{"formula": "BiAgSrBa", "sg": "F-43m, No. 216", "xc": "HLE16", "remark": "doubtful", "one-third of the trace of the high-frequency dielectric tensor": 25.34, "zero-frequency electronic refractive index (directional average)": 5.034}
{"formula": "Ag4Zn2Si2Se3S5", "sg": "P1", "case": "+4.5% uniaxial strain along [100]", "xc": "GGA-PBEsol", "remark": "doubtful", "one-third of the trace of the high-frequency dielectric tensor": 7.432, "zero-frequency electronic refractive index (directional average)": 2.726}
{"formula": "Ga2AsPSe6Te2", "sg": "P1", "xc": "GGA-PBEsol", "remark": "doubtful", "one-third of the trace of the high-frequency dielectric tensor": 13.45, "zero-frequency electronic refractive index (directional average)": 3.667}
{"formula": "Mg3ZnGe2O8", "sg": "R-3m", "xc": "HLE16", "one-third of the trace of the high-frequency dielectric tensor": 3.054, "zero-frequency electronic refractive index (directional average)": 1.748, "linear birefringence (e-ray index minus o-ray index)": -0.025}
{"formula": "Al3Ir3TiHf2Mg3", "sg": "Imm2, No. 44", "xc": "GGA-PBEsol", "remark": "doubtful", "one-third of the trace of the high-frequency dielectric tensor": 19.19, "zero-frequency electronic refractive index (directional average)": 4.381}
{"formula": "ordered Mg0.75Cd0.25S", "sg": "P-43m, No. 215", "xc": "GGA-PBEsol", "one-third of the trace of the high-frequency dielectric tensor": 4.563, "zero-frequency electronic refractive index (directional average)": 2.136, "linear birefringence (e-ray index minus o-ray index)": 0.000}
{"formula": "CuSrH3", "sg": "Cmc21, No. 36", "case": "at 2.5 GPa", "xc": "GGA-PBEsol", "remark": "doubtful", "one-third of the trace of the high-frequency dielectric tensor": 6.802, "zero-frequency electronic refractive index (directional average)": 2.608}
{"formula": "Au2CdI4", "sg": "P-42m", "xc": "GGA-PBEsol", "remark": "doubtful", "one-third of the trace of the high-frequency dielectric tensor": 6.837, "zero-frequency electronic refractive index (directional average)": 2.615}
{"formula": "Li3SbS4", "sg": "P-43m, No. 215", "xc": "GGA-PBEsol", "remark": "doubtful", "one-third of the trace of the high-frequency dielectric tensor": 4.724, "zero-frequency electronic refractive index (directional average)": 2.173}
{"formula": "AgLu3O6", "sg": "P-1, No. 2", "xc": "GGA-PBEsol", "remark": "doubtful", "one-third of the trace of the high-frequency dielectric tensor": 6.468, "zero-frequency electronic refractive index (directional average)": 2.543}
{"formula": "CdZn3W4O16", "sg": "P2", "xc": "SG4", "one-third of the trace of the high-frequency dielectric tensor": 5.192, "zero-frequency electronic refractive index (directional average)": 2.279}
{"formula": "ordered LiCl0.5I0.5", "sg": "I-42d, No. 122", "case": "under biaxial strain of +1.5% in the (001) plane", "xc": "AM05", "one-third of the trace of the high-frequency dielectric tensor": 2.905, "zero-frequency electronic refractive index (directional average)": 1.704, "linear birefringence (e-ray index minus o-ray index)": 0.006}